Formula  Symmetry  Functional  Formation energy [eV per atom]
In9Th7  I4/mmm  PBE  -0.28